First-principles data

## clean (101̄0) surface of GaN, C atom (bonded to O and W, and to N of the surface) of intact adsorbed W(CO)6, adsorbate coverage of 1.01 per nm²
r2SCAN+rVV10 results
remark: at best metastable, as a reacted form is lower
r(C-O): 1.27 Å
r(C-W): 2.26 Å
C–N bond length to the surface: 1.38 Å
z coordinate relative to the highest non-hydrogen atom of the slab without adsorbate: 1.2 Å

## baddeleyite (ZrO₂), C incorporated on the O sublattice complexed with Mg incorporated on the Zr sublattice, charge state -2, 3-fold coordinated O site, C1 symmetry
PBEsol at r2SCAN's lattice results
length of the defect's C-O bond: 1.503 Å

## bare W(110), C atom (in C11H10Co2O5; bonded to O and Co, and to 4 W of the surface) of the adsorbed product of the step CCTBA → CO* + C11H10Co2O5* (CCTBA dissociates at its Co-C bond), coverage 0.88 per nm²
r2SCAN+rVV10 results
remark: the product may have lower forms
r(C-O): 1.36 Å
r(C-Co): 1.93 Å
length of the shortest bond from carbon to surface tungsten: 2.05 Å
maximum C–W bond distance to the substrate: 2.66 Å
z coordinate relative to the highest non-hydrogen atom of the slab without adsorbate: 1.4 Å

## clean Cu(100), C atom (in CO; bonded to O, and to 4 Cu of the surface) of reacted W(CO)6 (split into C5O5W (on Cu) and CO (on Cu)), adsorbate coverage of 0.99 per nm²
r2SCAN+rVV10 results
remark: other products may be lower
r(C-O): 1.19 Å
C–Cu bond length to the surface: 2.10 Å
z coordinate relative to the highest non-hydrogen atom of the slab without adsorbate: 1.2 Å

## clean Mo(110), C atom (bonded to O and Cr, and to 3 Mo of the surface; one of 3 alike) of intact adsorbed Cr(CO)6, adsorbate coverage of 0.89 per nm²
r2SCAN+rVV10 results
r(C-O): 1.35 Å
r(C-Cr): 2.03 Å
length of the shortest bond from carbon to surface molybdenum: 2.13 Å
maximum C–Mo bond distance to the substrate: 2.30 Å
z coordinate relative to the highest non-hydrogen atom of the slab without adsorbate: 1.4 Å

## bare θ-TaN(0001), ending in Ta, C atom (in C2H3O; bonded to O and C, and to 3 Ta of the surface) of reacted acetic acid (split into C2H3O (on Ta), O (on Ta) and H (on Ta)), adsorbate coverage of 1.12 per nm²
r2SCAN+rVV10 results
remark: the surface is metastable, as it has a lower form; other products may be lower
r(C-O): 1.44 Å
bond length d(C-C): 1.50 Å
length of the shortest bond from carbon to surface tantalum: 2.25 Å
maximum C–Ta bond distance to the substrate: 2.36 Å
z coordinate relative to the highest non-hydrogen atom of the slab without adsorbate: 1.5 Å

## HfZrO4 (Pc), C on O's site next to La on Zr's site, polar orthorhombic phase, Hf and Zr in alternate (001) planes, charge -1, at a 4-fold site of O, C1 symmetry
PBEsol at r2SCAN's lattice results
length of the defect's C-O bond: 1.536 Å

## fluorinated ZnO(101̄0) (wurtzite) with F at 11.9 per nm², C atom (in C5H7O2; bonded to O and 2 C; one of 2 alike) of reacted acetylacetone (enol) (split into C5H7O2 (on Zn) and H (on O)), adsorbate coverage of 0.75 per nm²
r2SCAN+rVV10 results
remark: the surface is metastable, as it has a lower form; other products may be lower
r(C-O): 1.29 Å
lower end of the C–C bond-length range: 1.39 Å
length of the longest carbon–carbon bond: 1.49 Å
z coordinate relative to the highest non-hydrogen atom of the slab without adsorbate: 1.1 Å